Computed values

isolated slab with 12 metal-atom layers built from bulk P21/c HfO2 in the (001) orientation, pristine surface by r2SCAN+rVV10 (remark: not checked against measurements) => mean QTAIM charge of the cations in cation plane 1 from the surface (top and bottom averaged) 2.59 e, mean QTAIM charge of the cations in cation plane 2 from the surface (top and bottom averaged) 2.65 e, mean QTAIM charge of the cations in cation plane 3 from the surface (top and bottom averaged) 2.65 e, mean QTAIM charge of the cations in cation plane 4 from the surface (top and bottom averaged) 2.65 e, mean QTAIM charge of the cations in cation plane 5 from the surface (top and bottom averaged) 2.65 e, mean QTAIM charge of the cations in cation plane 6 from the surface (top and bottom averaged) 2.65 e